{"compound": "WMoO6", "system": "sheet, +1.6% biaxial strain in its plane", "method": "LDA", "remark": "doubtful", "electron affinity [eV]": 6.7}
{"compound": "tetragonal BaMgTa2N4", "space_group": "I-4m2", "method": "PET-OMat-S (machine-learned potential)", "formation energy [eV/atom]": -0.4}